Calculated properties

formula & symmetry & case & method & remark & result \\
\hline
CaSb2 & P2_1/m & structure optimized with r2SCAN, axes chosen so that c > a > b & HSE06 & without dispersion, so weakly bound layers or chains may lie too far apart & mean Fermi velocity 5.77 ×10⁵ m/s \\
process PbH2(g) + e⁻ → PbH(g) + H⁺(g) + 2e⁻ & - & - & r2SCAN-D4//ωB97X-D3(BJ) & not checked against measurements & thermochemical threshold energy at 0 K 15.72 eV \\
amorphous 2:2:1 indium-gallium-zinc oxide & - & O atom (bonded to 1 In, 2 Ga and 1 Zn; 3.21 Å from the defect) at interstitial H (charge -1; as a hydroxyl; nearest metals Ga at 2.4 Å, In at 2.6 Å, In at 2.7 Å, In at 3.2 Å and In at 3.2 Å) & r2SCAN & not checked against measurements; a learned potential made the glass; metals trap two of the electrons, and in HSE06 such forms are almost never as stable as charge +1; includes a lasting rearrangement of the glass; without the cell's charged background, about 0.2 eV higher per unit of positive charge; with the core hole its sign may differ & initial-state O 1s binding-energy shift (relative to its element's mean in the defect-free film) 0.58 eV; initial-state O 1s binding-energy shift (relative to the same atom without the defect) -0.08 eV \\
amorphous 3:1:2 indium-gallium-zinc oxide & - & Ga atom (bonded to 4 O at 1.84 to 1.88 Å), melt-quench model no. 6, without defects & r2SCAN & such values missed their lab check; a learned potential made the glass & quadrupole coupling C_Q of ⁷¹Ga 20.4 MHz; field-gradient asymmetry η 0.07 \\
aqueous conversion of [Co(NH3)4(H2O)2]²⁺ (octahedral, quartet) to [Co(NH3)4]²⁺ (tetrahedral, quartet) & - & water in the balanced reaction taken as liquid & r2SCAN-D4/SMD//B3LYP-D4 with no outer waters & not checked against measurements & standard Gibbs energy change at 25 °C -5.7 kJ/mol \\
amorphous SiO2 with 4.1 OH per nm² & - & reaction OH* + EtSH → SEt* + H2O (EtSH = ethanethiol), 1.45 nm² cell & r2SCAN+rVV10 & this method missed its lab check on barriers; one patch of a glass that a learned potential made; the slab has a lower form & activation barrier (from the adsorbed state) 1.72 eV; transition-state energy (relative to the separated reactants) 0.92 eV \\
reaction MoH2Cp2* → MoH2(Cp)* + (Cp)* on Mo(110) precovered with 1.1 (Cp) per nm² & - & slab cell with a surface area of 1.75 nm² & harmonic transition-state theory on RPBE//rev-vdW-DF2 & it may split as it lands; the barrier may be far too high, as the path may not begin at the reactant's lowest pose; may be too fast, as any rise to the separated fragments isn't counted & log10 of the forward rate constant in s⁻¹ (200 °C) 9.6; log10 of the forward rate constant in s⁻¹ (300 °C) 10.2; log10 of the forward rate constant in s⁻¹ (400 °C) 10.7 \\
3-atom W cluster on clean Si(100), p(2×2) asymmetric-dimer reconstruction & - & most favorable adsorption geometry found, cluster unreacted with the surface & PBEsol & the same calculation in r2SCAN+rVV10 missed its lab check; an atom lies within the surface; may include a change of the surface itself; a cluster reacted with the surface in this method; the flat form isn't level & energy per atom relative to the bulk metal 2.04 eV; binding energy per atom against free atoms (positive if bound) 7.10 eV \\